Calculated properties

iron selenide (FeSe), two-dimensional structure, -2% uniaxial strain along the shortest lattice vector
functional: PBE
remark: doubtful
mean distance to the nearest neighbour: 2.301 Å
height between the outermost atoms: 2.817 Å
shortest distance from Se to its first shell of neighbours: 2.301 Å
longest distance from Se to its first shell of neighbours: 2.318 Å
transverse strain in the plane: 0.824 %

titanium nitride (TiN) [Fm-3m], at the lattice parameters of ZrN
functional: PBE
mean distance to the nearest neighbour: 2.292 Å
mean distance from the Ti site to its 6 nearest neighbours: 2.292 Å

Sn2Zn2S3Se [P3m1], on the lattice of Hg2Zn2S3Se
functional: PBEsol
mean distance to the nearest neighbour: 2.402 Å
mean distance from the Sn site to its 4 nearest neighbours: 2.698 Å

ordered Ta0.5Nb0.5N [P-6], -1.5% (0001) biaxial strain, out-of-plane dimension fixed
functional: PBEsol
mean distance to the nearest neighbour: 2.055 Å
shortest distance from Nb to its first shell of neighbours: 2.020 Å
longest distance from Nb to its first shell of neighbours: 2.145 Å

In8SSeTe6 [Cmm2], [010] axis strained by +3%, remaining dimensions unchanged
functional: PBE
mean distance to the nearest neighbour: 2.933 Å
shortest distance from Te to its first shell of neighbours: 2.855 Å
longest distance from Te to its first shell of neighbours: 2.863 Å

ordered SnS1.25Se0.75, two-dimensional structure, +4.8% equibiaxial in-plane strain
functional: PBEsol
mean distance to the nearest neighbour: 2.647 Å
height between the outermost atoms: 3.224 Å
shortest distance from Sn to its first shell of neighbours: 2.607 Å
longest distance from Sn to its first shell of neighbours: 2.751 Å

ordered Sc0.5Al0.5N [P4/mmm], +1.6% (100) biaxial strain, out-of-plane dimension fixed
functional: PBEsol
mean distance to the nearest neighbour: 2.162 Å
shortest distance from Sc to its first shell of neighbours: 2.162 Å
longest distance from Sc to its first shell of neighbours: 2.189 Å

InLi2Rh [F-43m], at the lattice parameters of Li2AgIn
functional: PBEsol
mean distance to the nearest neighbour: 2.807 Å
mean distance from the Rh site to its 8 nearest neighbours: 2.807 Å